Hg<sub>3</sub>STe<sub>2</sub> in P3m1 | DFT (PBEsol) | heat of formation: -0.1 eV per atom
VW<sub>3</sub>CN<sub>3</sub> in Amm2 | optPBE-vdW | average volume per atom: 10 Å³/atom
LaScCu2O2Te2 in P4mm | SevenNet-l3i5 (machine-learned potential) (remark: doubtful: the cell is unstable against strain in DFT) | C11: 116.8 GPa | C12: 37.54 GPa | C13: 43.85 GPa | C33: 81.32 GPa | C44: -15.32 GPa
intermetallic MnIn in P6/mmm, +2% [11-20] uniaxial strain | PBEsol+DMFT | largest lasting magnetic moment of any d shell in the paramagnetic regime: 3.485 Bohr magnetons | maximum short-time (τ = 0) d-shell moment: 3.638 Bohr magnetons
cesium zinc antimonide Cs<sub>4</sub>ZnSb<sub>2</sub> in R-3m | PBEsol+SOC (remark: without LO-TO splitting) | highest-frequency Γ mode without LO–TO splitting: 277 cm^-1
cesium yttrium selenide CsYSe<sub>2</sub> in P-3m1 | PET-OMAD-S+D3(BJ) (machine-learned potential) | average volume per atom: 30 Å³/atom
zinc carbide Zn<sub>2</sub>C in P6<sub>3</sub>/mmc | hybrid DFT (HSE06) | D(E) averaged from about 0.2 eV below to about 0.2 eV above E<sub>F</sub>: 0.245 states/eV per atom | C11: 180.2 GPa | C12: 20.47 GPa | C13: 6.34 GPa | C33: 56.28 GPa | C44: -12.50 GPa
TaCoPtZn in I-4m2 | DFT (r2SCAN) (remark: without LO-TO splitting) | highest-frequency Γ mode without LO–TO splitting: 219 cm^-1